Compound  Case  Theory  Remark  Result
dissociation of adsorbed RhCl(PF₃)₂ to adsorbed RhCl(PF₃) and PF₃ on the Rh(211) surface with CO preadsorbed at a coverage of 7.3 nm⁻²  simulation cell of 1.78 nm² in the surface plane  harmonic transition-state theory on r²SCAN+rVV10//rev-vdW-DF2  the same calculation in rev-vdW-DF2 missed its lab check on clean surfaces' barriers; it may split as it lands; the slab's lower magnetic state isn't used; may be too fast, as any rise to the separated fragments isn't counted  log₁₀ of the forward rate constant kf (s⁻¹) at 200 °C 11.6; log₁₀ of the forward rate constant kf (s⁻¹) at 300 °C 11.7; log₁₀ of the forward rate constant kf (s⁻¹) at 400 °C 11.8
the aqueous reaction SiHF2(SiH3) + HOCl → HCl + SiHF2(OSiH3)  undissociated molecules at 1 mol/L in pure water, no explicit solvent  DLPNO-CCSD(T)/CBS//B3LYP-D4 plus ωB97M-V/SMD solvation  checked against only a few measurements  Gibbs free energy of reaction at 25 °C -473.4 kJ mol⁻¹
gallium zinc oxide (amorphous, 2 Ga per 1 Zn)  Zn atom (bonded to 4 O; 3.40 Å from the defect) at interstitial H (charge -1; as H on metal; nearest metals Ga at 1.6 Å, Ga at 2.0 Å, Ga at 2.5 Å, Ga at 3.1 Å and Zn at 3.4 Å)  DFT (r2SCAN)  such values missed their lab check; a learned potential made the glass; usually not the lowest form at this charge; the sign means little, as η is near 1  ⁶⁷Zn NQCC (C_Q) -21.9 MHz; quadrupole asymmetry parameter η 0.93
amorphous multicomponent oxide with In, Ga and Zn cations in a mole ratio of 5:1:6  O atom (bonded to 2 In and 1 Ga; 3.45 Å from the defect) at interstitial H (charge -1; as a hydroxyl; nearest metals Zn at 2.6 Å, In at 2.7 Å, Ga at 2.8 Å, Zn at 2.8 Å and In at 2.8 Å)  DFT (r2SCAN)  such values missed their lab check; a learned potential made the glass; it may ionize in a larger cell; metals trap two of the electrons, and in HSE06 such forms are almost never as stable as charge +1  ¹⁷O quadrupole coupling constant (C_Q) 6.59 MHz; quadrupole asymmetry parameter η 0.26